DFT results

At the r²SCAN+rVV10 level, the etch step (*Si)2SiCl2 + F(g) → (*Si)SiCl2F + *Si• (F• breaking the Si-Si back bond; once the site has reacted with 1 Cl2) on silicon (100)-(2×1) with a single chlorine on each dimer atom (1.18 nm^2 surface supercell) (remark: this method missed its lab check on barriers; includes the strain of a crowded layer; no saddle was found; semilocal DFT tends to lower or remove radicals' barriers; the barrier from the intact adsorbed state is unknown; the path was followed in a higher electronic state) shows an activation barrier (from the start of the path) of 0.00 eV. According to r²SCAN+rVV10, the reaction O-H* + ScCp3 → O-Sc(C5H5)2* + CpH (first ligand exchange) on low-cristobalite SiO2(101) carrying 4.9 single (Q³) SiOH groups per 100 Å² (slab area 1.63 nm² per cell) (remark: this method missed its lab check on barriers) has an activation barrier (from the adsorbed state) of 0.30 eV, a transition-state energy (relative to the separated reactants) of -0.94 eV, a reverse barrier (from the adsorbed products) of 0.73 eV and an overall barrier (largest rise from any state to a later one, desorption included) of 0.58 eV. At the rev-vdW-DF2//r²SCAN+rVV10 level, the etch step (*Ge)2(*GeCl)GeCl + HF(g) → (*Ge)2GeClF + *GeHCl (HF breaking the Ge-Ge dimer bond) on germanium (100) surface in the 2×1 reconstruction with one chlorine atom at each end of every dimer (supercell cross-section 1.28 nm²) (remark: r2SCAN+rVV10 missed its lab check on barriers) shows an activation barrier (from the adsorbed state) of 1.39 eV and an overall barrier (largest rise from any state to a later one) of 1.39 eV. At the r²SCAN+rVV10 level, the reaction O-H* + O-InMe2* → (O)2InMe* + CH4 (later ligand exchange; following O-H* + InMe3 → O-InMe2* + CH4; the grafted In is bonded to one O and one OH of the surface) on hydroxylated monoclinic HfO2(-111), with 2.3 terminal OH and 2.3 bridging OH per nm² (1.31 nm² cell) (remark: this method missed its lab check on barriers) shows an activation barrier of 1.58 eV and a reverse barrier (from the adsorbed products) of 1.24 eV.